Simulation summary

| Formula | Case | Method | Remark | Relative weight of the specified vibration in the band [%] |
|---|---|---|---|---|
| amorphous SiO2 with 4.1 OH per nm² | band of the bend of OH bonded to Si (mixed with the Si-O stretch of OH bonded to Si; motion of the slab's own bonds; the 3rd highest in wavenumber of 3 such; one mode per cell) at the reacting site before the step O-H* + O-SiMe2(NMe2)* → (O)2SiMe2* + HNMe2 (earlier: SiMe2(NMe2)2 binds at O-H and loses NMe2 as HNMe2), 1.5 nm² cell | r2SCAN+rVV10 | one small patch, and a learned potential made the glass | 45 |
| Si(110), with one H on each top Si atom | band of the rock of CH3 bonded to Si (mixed with the antisymmetric Si-C stretch of CH3 bonded to Si; the 3rd highest in wavenumber of 3 such; 2 modes per cell) at the reacting site after the step Si-H* + SiMe3(NMe2) → Si-SiMe3* + HNMe2, 1.3 nm² cell | r2SCAN+rVV10 | the product may have lower forms | 73 |